Simulation summary

DFT (r2SCAN) predicts that a dilute Ga impurity in YCaGe2 (Cmcm, no. 63) has a heat of solution of Ga of -0.75 eV, a heat of solution of Ga at saturation of -0.19 eV, a change of volume by one atom of Ga of 4.2 Å³ and an excess of the heat at saturation over that from the element of 0.57 eV.